Simulation summary

Formula & Space group & Case & Functional & Remark & Result & lab value \\
\hline
H_i near the interfaces of the Hf0.5Zr0.5O2/SiO2/Si(001) stack & - & 2.8 Å into the amorphous SiO2 from interface 3, the second interface of SiO2 with Hf0.5Zr0.5O2, bonded to 1 O at charge +1, bonded to 1 Hf at charge -1 & HSE06 & one site in one model & net spin polarization N↑ − N↓ in charge state -1 0.00 μ_B; nearest-neighbour distance of the H atom (H–Hf), q = -1 1.864 Å; IAO charge on the hydrogen atom (q = -1) -0.36 e & - \\
gaseous MoHCl3 & - & - & r2SCAN-D4//PBE0-D3(BJ) & - & broken-symmetry (BS) singlet energy referenced to the triplet 38.0 kJ/mol & - \\
an isolated pair of neutral Cl and Cs atoms & - & lowest electronic state found, relative to the separate atoms & scalar-relativistic PBE0 & not checked against measurements & interaction potential at an internuclear distance of 0.6 Å 964.9 eV; interaction potential at an internuclear distance of 0.7 Å 584.9 eV; interaction potential at an internuclear distance of 0.8 Å 379.7 eV; interaction potential at an internuclear distance of 0.9 Å 257.2 eV; interaction potential at an internuclear distance of 1 Å 177.7 eV; interaction potential at an internuclear distance of 1.1 Å 123.4 eV & - \\
gas-phase reaction TaHCl4 → TaCl3 + HCl & - & - & CCSD(T)//PBE0-D3(BJ) & not checked against measurements & ΔH^‡(298 K), single step 236.8 kJ/mol & - \\
L12 Pd3Ti & - & r2SCAN-relaxed structure & HSE06 + Boltzmann transport with a constant mean free path & not checked against measurements & [ρ(B) − ρ(0)]/ρ(0) (orbital, B ⊥ J, mean of three axes, Bλ = 100 T nm) 0.68 %; [ρ(B) − ρ(0)]/ρ(0) (orbital, B ⊥ J, mean of three axes, Bλ = 1000 T nm) 38 %; longitudinal orbital magnetoresistance Δρ/ρ at Bℓ = 100 T nm, averaged over three axes 0.15 %; longitudinal orbital magnetoresistance Δρ/ρ at Bℓ = 1000 T nm, averaged over three axes 0.57 % & - \\
lead monotelluride & Fm-3m & 1/2[1-10](111) slip & r2SCAN & not checked against measurements; the crystal is soft or unstable, so it depends on the cell's height & unstable stacking energy, atoms relaxed only perpendicular to the fault plane 409 mJ/m²; position of the unstable stacking fault as a fraction of the slip vector (normal relaxation only) 0.5; τ_max (relaxed only along the normal) 3.02 GPa & - \\
loss of O⁻ from (COF)2 on gas-phase electron attachment to leave neutral CFCFO & - & parent molecule: oxalyl fluoride & r2SCAN-D4//ωB97X-D3(BJ) & not checked against measurements; a ground state's spin is unsure & reaction threshold energy from thermochemistry at 0 K 6.37 eV & - \\
bare RuAl(110) & - & surface Ru atom (bonded to 6 Al and 4 Ru, and to C of the adsorbate; 0.1 Å above the adsorbate-free surface's top heavy atom; Ru-Al 2.54 to 2.64 Å, Ru-Ru 2.92 to 3.11 Å, Ru-adsorbate C 2.29 Å) beside reacted W(CO)6 (split into C4O4W (on Al and Ru) and 2 × CO (on Ru)), coverage 1.00 per nm² & RPBE ΔSCF on r2SCAN+rVV10 geometries & its lab check passed, but had no case like this; other products may be lower & ΔBE(Ru 3d5/2) vs. the substrate peak -0.08 eV & - \\
Ir(C2H5)(CO)3···Zn(C2H5)Cl product complex formed by gas-phase ligand exchange between IrCl(CO)3 and Zn(C2H5)2 & - & spin multiplicity 1 & ωB97M-V//ωB97X-D3(BJ) & not checked against measurements & ΔH_298 with respect to the isolated reactants -95.6 kJ/mol & - \\
methylated amorphous SiO2 with 2.8 Si-CH3/nm² and 1.4 OH/nm² (model of SiOCH) & - & butanoic acid adsorbed, 1.45 nm² of surface per supercell & transition-state theory on r2SCAN+rVV10 & not checked against measurements; one patch of a glass that a learned potential made; the slab may have a lower form & Arrhenius activation energy of molecular desorption at 250 °C 0.86 eV; log10 of the pre-exponential factor for molecular desorption in s⁻¹ at 250 °C 17.9; log10 of the rate coefficient for molecular desorption in s⁻¹ at 150 °C 7.7; log10 of the rate coefficient for molecular desorption in s⁻¹ at 250 °C 9.6; log10 of the rate coefficient for molecular desorption in s⁻¹ at 350 °C 11.0; log10 of the rate coefficient for molecular desorption in s⁻¹ at 450 °C 11.9 & - \\
amorphous In-Zn oxide (In:Zn = 5:1) & - & In atom (with a share of the trapped electrons; neighbours O at 2.13, 2.28 and 2.31 Å; nearest metal In at 3.19 Å; 3.54 Å from the defect) at interstitial H (charge -1; as a hydroxyl; nearest metals Zn at 2.4 Å, Zn at 2.5 Å, In at 2.7 Å, In at 2.7 Å and In at 3.5 Å) & HSE06 on r2SCAN geometries & such values missed their lab check, which had only other elements; a learned potential made the glass; it may ionize in a larger cell; metals trap two of the electrons, and in HSE06 such forms are almost never as stable as charge +1; includes a lasting rearrangement of the glass & ¹¹⁵In nuclear quadrupole coupling constant (C_Q) -318 MHz; quadrupolar asymmetry 0.42 & - \\
monoclinic zirconium(IV) oxide & P21/c & nitrogen incorporated on the oxygen sublattice neighboring an interstitial hydrogen atom, charge -1, spin 1/2, on the O site with 3 Zr at a mean 2.09 Å, about C1 symmetry, nucleus: Zr with 7 O at 2.09 to 2.27 Å, 3.3 Å from the atom with the most spin & DD-PBE0 on HSE06 geometries & not checked against measurements; this charge is never the stable one & ⁹¹Zr quadrupole coupling constant CQ -16.1 MHz & - \\
formation of CH3NH* and H* from CH3NH2* on the Mo/N-terminated β-Mo2N(001) slab & - & - & RPBE//rev-vdW-DF2 & not checked against measurements & ΔrE for separately adsorbed species 0.03 eV & - \\
amorphous 1:2:1 indium-gallium-zinc oxide & - & 12 O atoms (those within 4 Å of the defect) at an O vacancy (charge 0; the missing O was bonded to 1 In, 2 Ga and 1 Zn; nearest metals Ga at 1.6 Å, In at 1.7 Å, Ga at 2.1 Å, Zn at 2.5 Å and Zn at 3.6 Å) & r2SCAN & not checked against measurements; a learned potential made the glass & mean O 1s ΔBE (initial state, same atoms, defective minus defect-free) 0.04 eV & - \\
Σ75 (7-51)[11-2] symmetric tilt grain boundary in rock-salt ZrN & - & - & r2SCAN & - & site-to-nucleus distance of the largest interstitial site 2.57 Å & - \\
InGaZnO4 in a low-density amorphous state at 5.53 g/cm³ & - & Ga atom (bonded to 4 O; 3.09 Å from the defect) at an O vacancy holding two H (charge 0; as two H on metals; the missing O was bonded to 1 In, 1 Ga and 1 Zn; nearest metals Zn at 2.6 Å, In at 2.6 Å, Ga at 2.7 Å, Zn at 2.9 Å and Zn at 3.2 Å) & r2SCAN & not checked against measurements; a learned potential made the glass; with the core hole its sign may differ & initial-state ΔBE(Ga 1s) vs. the Ga mean in the defect-free film -0.31 eV; initial-state ΔBE(Ga 1s) vs. the same atom without the defect -0.15 eV & - \\
first intermediate in the aqueous cleavage of the Si-N bond of SiH2(NH2)-NHSiH3 (a cluster model of hydrogen-rich nitride or polysilazane) by acid hydrolysis with H3O⁺ & - & 3 further explicit waters, etchant at 1 mol/L, associative path; at this point: adduct & B3LYP-D4/C-PCM & - & Si(central)–N(leaving) bond length 1.744 Å; length of the new Si-O bond 1.907 Å; bond angle between the newly attached and departing groups 89 deg & - \\
am-In2O3 & - & 108 O atoms, undefected host, quenched structure no. 3 & r2SCAN with semicore states & such values missed their lab check; a learned potential made the glass & mean abs(C_Q) of O-17 over all sites 3.09 MHz; magnitude of the ¹⁷O quadrupole coupling constant C_Q averaged over the 40 atoms with 3 metal nearest neighbors 4.32 MHz; magnitude of the ¹⁷O quadrupole coupling constant C_Q averaged over the 67 atoms with 4 metal nearest neighbors 2.36 MHz & - \\
elemental silicon & - & substitutional platinum atom, net magnetization 1 μB (q = +1), 0 μB (q = 0) & DD-r2SCAN & the spin is unsure & (0/+) donor level above the valence band 0.36 eV; (0/+) donor level below the conduction band 0.79 eV & Si (Fd-3m): defect level above the valence band = 0.32 eV (for Pt, donor, deep), defect level below the conduction band = 0.85 eV (for Pt, donor, substitutional) \\
O adatom on Ru(10-15) precovered with 5.9 O atoms per nm² & - & slab area 1.69 × 10⁻¹⁴ cm² per cell & RPBE//rev-vdW-DF2 & the same calculation in rev-vdW-DF2 missed its lab check on clean surfaces; the search may have missed a lower arrangement of the layer; the clean surface's cell may differ in width & adsorption energy relative to that on the clean surface (positive = destabilized) 0.87 eV & - \\
gas-phase dissociative ionization e⁻ + ZrCp(OH) → ZrCp⁺ + OH + 2 e⁻ & - & - & B2GP-PLYP-D3(BJ)//ωB97X-D3(BJ) & not checked against measurements & reaction threshold energy from thermochemistry at 0 K 11.15 eV & - \\
gallium monoarsenide & F-43m & Ga-core 30° Shockley partial with Ga on the As site,, Burgers vector 1/6⟨112⟩, line along ⟨110⟩, glide plane (111), core structure: glide set, with its core atoms paired along the line, one defect per 16.0 Å of line & r2SCAN & - & nearest-neighbour distance of Ga in the bulk, charge state -1 2.38 Å; net charge on the gallium atom from Löwdin population analysis, for the bulk defect with total charge -1 -0.25 e; Hirshfeld magnetic moment of Ga in the bulk in charge state -1 0.20 μ_B & - \\
reaction Rh(hfac)(CO)2* → Rh(CF3C(O)CC(CF3)O)(CO)2* + H* on Rh(211) & - & hfac: hexafluoroacetylacetonate & harmonic transition-state theory on r2SCAN+rVV10//rev-vdW-DF2 & the same calculation in rev-vdW-DF2 missed its lab check on barriers; the slab's lower magnetic state isn't used & log10 of the forward rate constant in s⁻¹ at 200 °C 1.1; log10 of the forward rate constant in s⁻¹ at 300 °C 3.2; log10 of the forward rate constant in s⁻¹ at 400 °C 4.6; log10 of the reverse rate constant in s⁻¹ at 300 °C, per site at unit coverages 1.4; log10 γ at 300 °C, γ = reaction probability per gas-surface collision 0.0 & - \\
amorphous 1:1:4 indium-gallium-zinc oxide & - & Zn atom (bonded to 4 O; 3.87 Å from the defect) at an O vacancy holding one H (charge +1; as H on metal; the missing O was bonded to 1 Ga and 2 Zn; nearest metals Ga at 1.7 Å, Zn at 1.9 Å, Zn at 2.9 Å, Ga at 3.4 Å and Zn at 3.4 Å) & LAK on r2SCAN geometries & such values missed their lab check; a learned potential made the glass & zinc-67 quadrupolar coupling C_Q -20.1 MHz & - \\